Simulation summary

formula & space group & case & method & result \\
\hline
orthorhombic Br1 In2 P1(100) slab & Pmn21 & 8.3 Å thick film & PBEsol & CBM depth below vacuum 4.49 eV \\
cubic Cd1 H2 & Fm-3m & - & r²SCAN+D3(BJ)-ATM & formation energy from the elements 0.51 eV/atom \\